Task: estimate the r2SCAN+rVV10 result for C₆H₆BrCuNO₄ (space group P2₁/c).
Answer: quadrupole coupling size (Cu) 78.7 MHz, highest NQR line (Cu) 39.6 MHz, field gradient Vzz (Br) 23.3 ×10²¹ V/m², field gradient's asymmetry (Br) 0.41, quadrupole coupling size (Br) 174 MHz and highest NQR line (Br) 89.2 MHz

Q: What does r2SCAN give for Ti₂RuIr (space group P4/mmm)?
A: The quadrupole coupling size (Ru) is 23.4 MHz and the highest NQR line (Ru) is 7.01 MHz.

Task: estimate the r2SCAN result for LaMg₄Ir₂ (space group P4₂/mnm).
Answer: quadrupole coupling size (Mg) 10.4 MHz and highest NQR line (Mg) 2.88 MHz

Task: estimate the r2SCAN result for HfNbRh₆ (space group P6̄m2).
Answer: quadrupole coupling size (Nb) 10.7 MHz and highest NQR line (Nb) 1.79 MHz

Task: estimate the r2SCAN+U result for LiCa2Mn2Si5O14(OH) (space group P-1).
Answer: quadrupole coupling size (H) 0.103 MHz and highest NQR line (H) 0.082 MHz

Task: estimate the r2SCAN result for LaCr₄Al₈ (space group I4/mmm).
Answer: quadrupole coupling size (Cr) 11.0 MHz and highest NQR line (Cr) 5.82 MHz

Q: What does r2SCAN give for Ag₃SbS₄ (space group I4̄2m)?
A: The quadrupole coupling size (S) is 29.3 MHz and the highest NQR line (S) is 14.7 MHz.

Q: What does r2SCAN give for Ca₃Co(CN)₃ (space group P6₃/m)?
A: The quadrupole coupling size (Co) is 4.20 MHz, the highest NQR line (Co) is 0.899 MHz, the field gradient Vzz (C) is -5.13 ×10²¹ V/m², the field gradient's asymmetry (C) is 0.26, the field gradient Vzz (N) is 3.40 ×10²¹ V/m² and the field gradient's asymmetry (N) is 0.96.

Q: What does r2SCAN give for LaSc2Fe9 (space group R-3m)?
A: The quadrupole coupling size (Sc) is 2.29 MHz and the highest NQR line (Sc) is 0.490 MHz.

Q: What does r2SCAN give for VFe₁₄Ga (space group Cmmm)?
A: The quadrupole coupling size (Ga) is 3.77 MHz and the highest NQR line (Ga) is 2.09 MHz.

Q: What does r2SCAN give for La2Y3Pd2 (space group C2/m)?
A: The quadrupole coupling size (Pd) is 113 MHz and the highest NQR line (Pd) is 30.7 MHz.

Task: estimate the r2SCAN result for BaRuRhGe₂ (space group I4̄m2).
Answer: quadrupole coupling size (Ge) 34.8 MHz and highest NQR line (Ge) 5.62 MHz

Task: estimate the r2SCAN result for Zr₂MnPt (space group P4/mmm).
Answer: quadrupole coupling size (Mn) 13.5 MHz and highest NQR line (Mn) 4.04 MHz

Task: estimate the r2SCAN+U result for SrBiMnFeO6 (space group R3).
Answer: quadrupole coupling size (Bi) 191 MHz, highest NQR line (Bi) 31.8 MHz, field gradient Vzz (Mn) -0.20 ×10²¹ V/m², field gradient's asymmetry (Mn) 0.00, quadrupole coupling size (Mn) 1.62 MHz and highest NQR line (Mn) 0.486 MHz

Q: What does r2SCAN+U give for LaCoRuO₆ (space group P312)?
A: The quadrupole coupling size (Co) is 1.03 MHz, the highest NQR line (Co) is 0.221 MHz, the field gradient Vzz (Ru) is -1.34 ×10²¹ V/m², the field gradient's asymmetry (Ru) is 0.00, the quadrupole coupling size (Ru) is 14.9 MHz and the highest NQR line (Ru) is 4.46 MHz.

Task: estimate the r2SCAN result for BaLaGa3O7 (space group Cmm2).
Answer: quadrupole coupling size (La) 109 MHz and highest NQR line (La) 23.0 MHz

Q: What does r2SCAN+rVV10 give for PtC₁₀N₂H₈Cl₂F₂ (space group P1̄)?
A: The quadrupole coupling size (Cl) is 41.2 MHz, the highest NQR line (Cl) is 20.7 MHz, the field gradient Vzz (F) is 27.9 ×10²¹ V/m² and the field gradient's asymmetry (F) is 0.18.

Task: estimate the r2SCAN result for MgCu₂P₂ (space group P3̄m1).
Answer: quadrupole coupling size (Cu) 2.48 MHz, highest NQR line (Cu) 1.24 MHz, field gradient Vzz (P) -3.06 ×10²¹ V/m² and field gradient's asymmetry (P) 0.00

Q: What does r2SCAN+U+rVV10 give for C₁₂H₂₄Ca₂N₆NiO₂₄ (space group P1̄)?
A: The quadrupole coupling size (Ni) is 13.7 MHz and the highest NQR line (Ni) is 6.93 MHz.

Task: estimate the r2SCAN+rVV10 result for C₁₆H₁₂FIO₂S (space group P1̄).
Answer: quadrupole coupling size (I) 1771 MHz, highest NQR line (I) 530 MHz, field gradient Vzz (F) 27.3 ×10²¹ V/m² and field gradient's asymmetry (F) 0.17

Task: estimate the r2SCAN+rVV10 result for NH4CuWSe4 (space group P1).
Answer: quadrupole coupling size (Cu) 7.01 MHz, highest NQR line (Cu) 3.57 MHz, field gradient Vzz (W) -8.55 ×10²¹ V/m² and field gradient's asymmetry (W) 0.11

Q: What does r2SCAN+rVV10 give for Cs₂Mg₂Po₃ (space group C2/m)?
A: The quadrupole coupling size (Mg) is 1.61 MHz and the highest NQR line (Mg) is 0.447 MHz.

Task: estimate the r2SCAN result for NaLa₂PtO₆ (space group P2₁/c).
Answer: quadrupole coupling size (La) 48.1 MHz and highest NQR line (La) 10.3 MHz

Q: What does r2SCAN+rVV10 give for NH₄CsI₂ (space group I4₁/amd)?
A: The quadrupole coupling size (N) is 0.141 MHz, the highest NQR line (N) is 0.106 MHz, the field gradient Vzz (H) is 3.11 ×10²¹ V/m², the field gradient's asymmetry (H) is 0.02, the quadrupole coupling size (H) is 0.215 MHz and the highest NQR line (H) is 0.162 MHz.